r²SCAN gives CuAgP2N4 in P2221 (2 + 2 superlattice) (remark: doubtful) a hole mass (harmonic mean over directions) of 3.454 m_e. HSE predicts that Cu2ScLaCa2Se6 in P-1, No. 2 (superlattice period 2 + 2) has a calculated band gap of 1.47 eV. HSE03+SOC gives Cu2PdAuSn2 in I4mm (1 + 1 superlattice) a density of states within about 0.4 eV of the Fermi level of 0.273 states/eV per atom. EAM (force field) gives PtNi2Co2Fe in Amm2, No. 38 (superlattice period 1 + 1) a shear modulus (Hill average) of 57.86 GPa, a Young's modulus (Hill average) of 156.9 GPa, a highest zone-centre vibration of the computed cell of 298.2 cm⁻¹, a Poisson's ratio (Hill average) of 0.356, a longitudinal speed of sound in a polycrystal of 4.692 km/s and a transverse speed of sound in a polycrystal of 2.219 km/s.